amorphous oxide of In and Zn in the atomic ratio 1:5, Zn atom (with a share of the trapped electrons; neighbours O at 1.98, 2.06 and 2.09 Å; nearest metal Zn at 2.60 Å; 1.67 Å from the defect) at an O vacancy (charge 0; the missing O was bonded to 1 In and 3 Zn; nearest metals Zn at 1.7 Å, Zn at 1.7 Å, Zn at 1.7 Å, In at 2.5 Å and In at 3.4 Å) / r2SCAN ΔSCF (remark: not checked against measurements; a learned potential made the glass) / core-level Zn 2p binding-energy shift (relative to its element's mean in the defect-free film) 0.09 eV
gaseous HfCp2(OH), name: bis(cyclopentadienyl)(hydroxo)hafnium / G0W0@ωB97X-D3(BJ)//ωB97X-D3(BJ) (remark: not checked against measurements) / binding energy of occupied level 13 (counted from the highest, with levels of like energy grouped) 17.5 eV / binding energy of occupied level 14 (counted from the highest, with levels of like energy grouped) 17.9 eV / binding energy of occupied level 15 (counted from the highest, with levels of like energy grouped) 22.5 eV / binding energy of occupied level 16 (counted from the highest, with levels of like energy grouped) 26.8 eV / binding energy of occupied level 17 (counted from the highest, with levels of like energy grouped) 28.8 eV / binding energy of occupied level 18 (counted from the highest, with levels of like energy grouped) 38.7 eV
third intermediate in the aqueous cleavage of the Si-Si bond of SiF3-SiF3 (a cluster model of silicon) by water, 3 further explicit waters, in pure water, associative path; at this point: with the bond broken and a new group on the center / B3LYP-D4/C-PCM / Si-Si distance (bond to the leaving group) 4.527 Å / Si-O distance (new bond) 1.583 Å / angle between the new bond and the bond to the leaving group 84 degrees
N-terminated rock-salt TaN(111) / C54 TiSi2(001) junction, order: bottom to top, matched surface cells: 7:3, maximum strain: 0.3%, rotation of close-packed rows from the preceding crystal's: 18°, axis convention: a < b < c / DFT-r2SCAN (remark: an idealized interface; a layer is distorted or partly rebuilt) / net Bader charge per area of the lower TaN -7.5 e/nm² / net Bader charge per area of the upper TiSi2 7.5 e/nm²
GaP, vacancy–Te defect pair (V$_{\mathrm{P}}$–Te$_{\mathrm{P}}$), charge +1, spin 1/2, about C1 symmetry, nucleus: P with 4 Ga at 2.35 to 2.38 Å, 2.38 Å from the atom with the most spin / DD-PBE0 on HSE06 geometries (remark: this charge is never the stable one; the isotropic part lacks core polarization) / isotropic ³¹P hyperfine coupling a 82.5 MHz / axial ³¹P hyperfine coupling b (A∥ = a + 2b) 14.6 MHz
layered hexagonal (held flat) Al0.67Sc0.33N with Zn on 2.08% of the cation sites and O on 2.08% of the anion sites, stress-free, one quasi-random Al31Sc16ZnN47O cell / DFT-PBEsol (remark: not checked against measurements) / lattice constant a 3.433 Å / lattice constant c 4.283 Å
MgO, Au replacing Mg (Au$_{\mathrm{Mg}}$), net magnetization 1 μB (q = +2), 2 μB (q = +1) / DFT-HSE06 (remark: the spin is unsure; such barriers missed their lab check, and real ones can be far lower) / classical capture barrier from the configuration-coordinate curves (electron capture at charge +2) 1.83 eV / Marcus capture barrier (electron capture at charge +2) 2.22 eV / classical capture barrier from the configuration-coordinate curves (hole capture at charge +1) 0.00 eV / Marcus capture barrier (hole capture at charge +1) 0.00 eV
amorphous Ga-Zn oxide (Ga:Zn = 1:1), Zn atom (bonded to 3 O at 1.90 to 1.94 Å), defect-free, quenched sample 5 / HSE06 on r2SCAN geometries (remark: such values missed their lab check; a learned potential made the glass) / quadrupole coupling C_Q of ⁶⁷Zn 49.8 MHz
a 6-atom Mg cluster on bare TaC(100), unreacted with the surface / r2SCAN+rVV10 (remark: this method missed its lab check; a larger cell may hold a lower, longer shape) / energy of the heaped or upright form less the flat-lying form 1.38 eV
bare RuO2(110), ordered monolayer of the sulfonic acid C12H26O3S (R-SO3H → RSO3* + H*, R = dodecyl, H* on a surface anion), 2.55 molecules per nm², 1 per cell / rev-vdW-DF2 (remark: this kind of calculation missed its lab check; r2SCAN+rVV10's magnetism here may be an artefact; such tilts were far too large; without spin, though the layer may be magnetic) / tilt of the tails from the surface normal 63 degrees
GaAs, vacancy–S defect pair (V$_{\mathrm{Ga}}$–S$_{\mathrm{As}}$), charge -1, spin 1/2, about Cs symmetry, nucleus: Ga with 4 As at 2.44 to 2.47 Å, 2.44 Å from the atom with the most spin, mean of 2 alike / DFT-HSE06 (remark: the isotropic part lacks core polarization) / principal ⁶⁹Ga hyperfine value (smallest in size) -31.2 MHz / principal ⁶⁹Ga hyperfine value (middle in size) -36.0 MHz / principal ⁶⁹Ga hyperfine value (largest in size) -38.0 MHz
aqueous reaction in which the HO$_{2}$⁻ anion oxidizes the silicon–germanium bond of the SiGe model cluster SiH$_{2}$(GeH$_{3}$)-GeH$_{3}$, multistep oxidation, 1 extra explicit water, 1 M etchant / r2SCAN-D4/SMD//B3LYP-D4 (remark: this method missed its lab check; with so few waters the barrier may be far off; ωB97M-V's barriers for Ge and SiGe are far above those from measured etch rates) / Gibbs energy barrier at 25 °C (largest rise from the reactants or any minimum reached first) 30.4 kJ/mol / log10 of the Eyring rate per bond in s⁻¹ (25 °C, 1 mol/L of etchant) 7.5
AlAs:Be (F-43m, N_Be = 3.4×10²⁰ cm⁻³, 1.56% of Al sites), regularly spaced neutral dopants, constrained to the pristine r2SCAN cell, no SO coupling / TASK on r2SCAN geometries (remark: not checked against measurements) / Fermi level below the valence band edge (undoped host with as many holes in rigid bands) 0.091 eV / density of states at the Fermi level (undoped host with as many holes in rigid bands) 5.6e+21 per eV per cm³
a single Ni adatom at an A step (with a square microfacet) of Ru(0001) / transition-state theory on PBEsol (remark: the same calculation in r2SCAN+rVV10 missed its lab check on barriers; the prefactor is assumed, and may be tenfold off) / rate per path of descending the step by exchange (25 °C) 0.0040 s⁻¹ / rate per path of descending the step by exchange (100 °C) 4.0 s⁻¹ / rate per path of descending the step by exchange (400 °C) 840000 s⁻¹
wurtzite ZnO with Na on 25% of the cation sites and Al on 25% of the cation sites, stress-free, one quasi-random Zn24Na12Al12O48 cell, uniform polarization reversal through the layered hexagonal structure / HSE06 on r2SCAN+rVV10 geometries / calculated band gap (at the transition state) 2.52 eV
reaction SiH3CH3* → CH3* + SiH3* on Si-terminated PtSi(011) (axes b < a < c) precovered with 5.1 F per nm², 1.58 nm² surface supercell / harmonic transition-state theory on rev-vdW-DF2 (remark: this method missed its lab check on clean surfaces' barriers) / log10 of the reaction probability per collision from the gas (300 °C, if the layer doesn't block it) -18.9
3C-SiC(001)-2×1, otherwise covered with H, reaction CH3Cl(g) → CH3* + Cl* (dissociative adsorption) at the two atoms of one dimer (bare Si and bare Si), surface cell area 1.52 nm² / r2SCAN+rVV10 / C-Si distance at the transition state (a bond that the reaction forms) 3.62 Å / Cl-Si distance at the transition state (a bond that the reaction forms) 2.18 Å / C-Cl distance at the transition state (a bond that the reaction breaks) 2.13 Å / lower bound on the transition state's imaginary frequency 615 cm-1
amorphous InGaZnO$_{4}$ with a low mass density of 5.24 g cm⁻³, O atom (neighbours Zn at 1.81 Å (which has 3 O), Ga at 1.84 Å (4 O), In at 2.07 Å (4 O); 2.31 Å from the defect) at an O vacancy (charge +2; the missing O was bonded to 2 In and 2 Zn; nearest metals In at 2.4 Å, Zn at 2.4 Å, Zn at 2.5 Å, In at 2.7 Å and Ga at 3.4 Å), convolved with a 1 eV broadening function, energies calibrated on the observed peak of ZnO / r2SCAN with a full core hole (remark: not checked against measurements; a learned potential made the glass) / peak cross-section of the O K-edge absorption (1st of 3 peaks) 0.98 Mb / peak cross-section of the O K-edge absorption (2nd of 3 peaks) 1.14 Mb / peak cross-section of the O K-edge absorption (3rd of 3 peaks) 0.46 Mb
formation of Ti$_{5}$Si$_{3}$(s) + 10 C$_{6}$H$_{6}$(g) + 6 SiHI$_{3}$(g) + 6 H$_{2}$(g) from 5 Ti(C$_{6}$H$_{6}$)$_{2}$(g) + 9 SiH$_{2}$I$_{2}$(g) / r2SCAN+rVV10//rev-vdW-DF2 (remark: this method missed its lab check, putting depositions too far uphill) / electronic reaction energy -6.04 eV / reaction free energy with each gas at 1 bar (200 °C) -10.45 eV / reaction free energy with each gas at 1 bar (300 °C) -11.35 eV / reaction free energy with each gas at 1 bar (400 °C) -12.26 eV
IrAl (space group Pm-3m, #221), Mg replacing Ir (Mg$_{\mathrm{Ir}}$) / RPBE on r2SCAN geometries (remark: not checked against measurements) / solution energy (against bulk Mg and bulk Ir) 1.84 eV
aqueous [Mn(C6H6O7)(H2O)3], octahedral, sextet, ligand bound by 1 alcohol OH and 2 carboxyl O, protonated at carboxyl O and coordinated alcohol O; ligand, in any protonation state: citrate / ωB97M-V/SMD//B3LYP-D4 with no outer waters / lowest Wiberg bond order from Mn to the ligand's carboxyl O 0.17 / highest Wiberg bond order from Mn to the ligand's carboxyl O 0.21 / Wiberg bond order from Mn to the ligand's alcohol OH 0.12 / Wiberg bond order from Mn to water 0.15
Aurivillius-phase SrBi$_{2}$Ta$_{2}$O$_{9}$ (space group Cmc2$_{1}$, #36), interstitial Cr atom (Cr$_{\mathrm{i}}$), Δμ$_{i}$ = 0 for all elements, relative to the elemental phases / r2SCAN with HSE06 band edges (remark: a lower state may be missing; not checked against measurements) / formation energy with Fermi level in mid gap -2.54 eV / most stable charge with Fermi level in mid gap 4 e
monoclinic HfO$_{2}$ (space group P2$_{1}$/c, #14), S–S defect pair (S$_{\mathrm{O}}$–S$_{\mathrm{O}}$), charge +1, spin 1/2, on the O site with 3 Hf at a mean 2.08 Å and the O site with 3 Hf at a mean 2.08 Å, about C1 symmetry, nucleus: S with 3 Hf at 2.42 to 2.60 Å, 1 S at 2.54 Å and 4 O at 2.60 to 2.78 Å, part of the defect and with the most spin / r2SCAN on HSE06 geometries (remark: this charge is never the stable one; the isotropic part lacks core polarization) / isotropic ³³S hyperfine coupling a 45.2 MHz / axial ³³S hyperfine coupling b (A∥ = a + 2b) 51.9 MHz
cubic diamond (C), O–Al defect pair (O$_{\mathrm{C}}$–Al$_{\mathrm{C}}$), charge 0, spin 1/2, about Cs symmetry, nucleus: C with 4 C at 1.48 to 1.55 Å, 1.48 Å from the atom with the most spin, mean of 2 alike / DFT-HSE06 / principal ¹³C hyperfine value (smallest in size) -24.2 MHz / principal ¹³C hyperfine value (middle in size) -27.4 MHz / principal ¹³C hyperfine value (largest in size) -29.1 MHz / core-polarization part of the isotropic ¹³C hyperfine coupling 2.76 MHz
a regular Si-Si bond with added 2 F near the interface of SiO2 on Si0.75Ge0.25(001) strained to Si, 1.5 Å into the Si0.75Ge0.25 from interface 1 / HISS (remark: one site in one model; includes a wider rearrangement of the stack; not checked against measurements) / binding energy (positive if bound) relative to 2 free F atoms (charge +2 before and after) 10.27 eV
amorphous In-Zn oxide (In:Zn = 5:1), O atom (neighbours Zn at 1.86 Å (which has 4 O), Zn at 2.01 Å (5 O), In at 2.12 Å (5 O), In at 2.27 Å (5 O); 2.72 Å from the defect) at an O vacancy (charge 0; the missing O was bonded to 2 In and 2 Zn; nearest metals In at 1.6 Å, Zn at 1.9 Å, In at 2.2 Å, Zn at 2.7 Å and In at 3.8 Å) / DFT-r2SCAN (remark: not checked against measurements; a learned potential made the glass; it may ionize in a larger cell; with the core hole its sign may differ) / initial-state O 1s binding-energy shift (relative to its element's mean in the defect-free film) 0.41 eV / initial-state O 1s binding-energy shift (relative to the same atom without the defect) 0.42 eV
orthorhombic PbZrO$_{3}$, Zn replacing Pb (Zn$_{\mathrm{Pb}}$), lattice site 4g, 4 bonds to O averaging 2.50 Å / DFT-HSE06 / distance from the Zn atom to its nearest neighbour, O (charge +2) 2.02 Å / displacement of the Zn atom from the lattice site (charge +2) 0.65 Å / distance from the Zn atom to its nearest neighbour, O (charge 0) 2.04 Å / displacement of the Zn atom from the lattice site (charge 0) 0.55 Å / distance from the Zn atom to its nearest neighbour, O (charge -2) 2.84 Å / displacement of the Zn atom from the lattice site (charge -2) 0.36 Å
amorphous CaMgSi2O6, one Ar atom / transition-state theory on PBE0-D3(BJ) on r2SCAN+rVV10 geometries (remark: not checked against measurements; a learned potential made the glass; uncertain by an order of magnitude or more; a real film may be far more permeable; in some cells a lower path may be missing, or the top is approximate, as no saddle converged) / log10 of the permeability in mol/(m s Pa) (dilute gas, 25 °C, median over 5 cells) -55.9 / log10 of the permeability in mol/(m s Pa) (dilute gas, 200 °C, median over 5 cells) -40.6 / log10 of the permeability in mol/(m s Pa) (dilute gas, 400 °C, median over 5 cells) -32.8 / log10 of the permeability in mol/(m s Pa) (dilute gas, 900 °C, median over 5 cells) -24.8
the reaction HI* → H* + I* on Rh(111) precovered with 7.0 Cl per nm², 1.01 nm² cell / RPBE//rev-vdW-DF2 (remark: any barrier to entering the layer is left out) / energy of the transition state relative to the gas-phase reactant 0.76 eV
TiB$_{2}$ (space group P6/mmm, #191), Be diffusion by exchange with a vacancy, substitutional on the Ti site, paired with V_Ti / DFT-r2SCAN (remark: not checked against measurements; activation energies built on it missed their lab check) / migration barrier (within the (001) plane) 4.79 eV / upper bound on the migration barrier (in all three dimensions) 8.68 eV / top of the highest hop in which the guest moves (above the lowest guest-vacancy pair) 4.79 eV
*CH$_{3}$I → *CH$_{3}$ + *I on Mo$_{5}$Si$_{3}$(110) (Si-terminated) / RPBE//rev-vdW-DF2 (remark: not checked against measurements) / reaction energy (each species adsorbed separately) -1.46 eV
wet-etch reaction in which HF in water breaks the Si-Si bond of silicon modeled as a SiF$_{3}$-SiH(SiH$_{3}$)$_{2}$ cluster, 3 additional explicit H₂O, etchant at 1 mol L⁻¹, associative reaction path / ωB97M-V/C-PCM//B3LYP-D4 (remark: this method missed its lab check; B3LYP-D4 and ωB97M-V disagree, so the saddle may be misplaced; a lower path may exist) / Gibbs energy barrier at 25 °C (largest rise from the reactants or any minimum reached first) 95.7 kJ/mol / log10 of the Eyring rate per bond in s⁻¹ (25 °C, 1 mol/L of etchant) -4.0